First-principles data

HISS + transition-state theory with a kT/h prefactor gives an O vacancy near the interface of Al2O3 on 4H-SiC(0001) (5.4 Å into the amorphous Al2O3 from interface 1, the Si face, (0001), of 4H-SiC against Al2O3, total charge +1, reaction: H in the O vacancy → the vacancy + H on a nearby anion) (remark: one path at one site in one model; not checked against measurements) a log10 kf (kf in s⁻¹, ZPE-corrected) at 125 °C of -18.5 and a log10 kf (kf in s⁻¹, ZPE-corrected) at 400 °C of -5.5.

r²SCAN + transition-state theory with a kT/h prefactor gives a Ge DB backed by three Ge atoms near the Ge(001)/Al2O3 interface (0.6 Å into the Ge from interface 2, the lower (001) face of Ge against Al2O3, total charge -1, reaction: Ge-H + H in a bond of the channel → bare Ge + H2) (remark: one path at one site in one model; the bonds that change differ from those named; not checked against measurements) a log10 kf (kf in s⁻¹, ZPE-corrected) at 125 °C of 7.5 and a log10 kf (kf in s⁻¹, ZPE-corrected) at 400 °C of 9.9.

HISS + transition-state theory with a kT/h prefactor predicts that a regular Si-O bond near the interface of Si4O5N2 on Si(001) (1.4 Å into the amorphous Si4O5N2 from interface 1, total charge 0, reaction: among the atoms of Si-O + HF, a step that breaks F-H and forms Si-F and O-H) (remark: one path at one site in one model; a more direct path may be much lower; not checked against measurements) has a log10 kf (kf in s⁻¹, ZPE-corrected) at 125 °C of -9.1, a log10 kf (kf in s⁻¹, ZPE-corrected) at 400 °C of 0.1, a log10 of the backward rate constant in s⁻¹, including ZPE correction, at 125 °C of -2.9 and a log10 of the backward rate constant in s⁻¹, including ZPE correction, at 400 °C of 3.8.

HISS + transition-state theory with a kT/h prefactor predicts that a normal Ge-O bond close to the Ge(001)/GeO2 interface (1.4 Å into the amorphous GeO2 from interface 1, total charge 0, reaction: among the atoms of Ge-O + H2O, a step that breaks Ge-O and O-H and forms Ge-O and O-H) (remark: one path at one site in one model; a more direct path may be much lower; more than one step, with one saddle converged; not checked against measurements) has a log10 kf (kf in s⁻¹, ZPE-corrected) at 125 °C of 5.9, a log10 kf (kf in s⁻¹, ZPE-corrected) at 400 °C of 9.0, a log10 of the backward rate constant in s⁻¹, including ZPE correction, at 125 °C of 9.2 and a log10 of the backward rate constant in s⁻¹, including ZPE correction, at 400 °C of 10.9.